{"compound": "Ca2Zn2GeSn", "space_group": "P-6m2", "method": "SG4", "lowest optical phonon at the zone centre (negative if imaginary) [cm⁻¹]": -69.76}
{"compound": "NiPt3", "space_group": "P4/mmm", "method": "MS-B86bl", "density of states within about 0.2 eV of the Fermi level [states/eV per atom]": 0.953, "mean Fermi velocity [10⁵ m/s]": 4.378, "spin polarisation near the Fermi level [%]": -5.90, "largest spin moment on one atom [μB]": 1.029}
{"compound": "Al2InYN4", "space_group": "C2/m", "method": "PBEsol", "volume [Å³ per atom]": 10.8}
{"compound": "NaSnF2Br", "space_group": "P21/m", "system": "on the lattice of NaSnF2Cl", "method": "LDA", "calculated smallest direct gap [eV]": 3.094}
{"compound": "Ti8GaC4", "space_group": "I4/m", "method": "LDA", "remark": "doubtful: it includes the strain energy of another functional's geometry", "energy of formation [eV per atom]": -0.76}
{"compound": "Ti2SbBi", "space_group": "R-3m", "method": "PBEsol+SOC", "density of states within about 0.2 eV of the Fermi level [states/eV per atom]": 0.909}
{"compound": "Hf2B3", "space_group": "Cmcm", "method": "PET-OMat-S (machine-learned potential)", "lowest optical phonon at the zone centre (negative if imaginary) [cm⁻¹]": 120.2}
{"compound": "CrOCl", "system": "sheet, -1% uniaxial strain in its plane, at right angles to a shortest lattice vector", "method": "HSE06", "ionization potential [eV]": 7.59}
{"compound": "Ga3BNAs3", "space_group": "Cm", "method": "r2SCAN", "energy of formation [eV per atom]": -0.15}
{"compound": "AlGa5N2As4", "space_group": "P3m1", "method": "r2SCAN", "calculated band gap [eV]": 0.00}
{"compound": "RhLaCd2", "space_group": "Cmcm", "system": "uniaxially strained by +3% along [010]", "method": "r2SCAN", "density of states within about 0.2 eV of the Fermi level [states/eV per atom]": 0.535, "energy relative to the unstrained cell [meV/atom]": 6.308, "uniaxial stress, positive in tension [GPa]": 2.993}
{"compound": "Ga3Ni2Mg2", "space_group": "C2/m", "method": "r2SCAN", "density of states within about 0.2 eV of the Fermi level [states/eV per atom]": 0.282}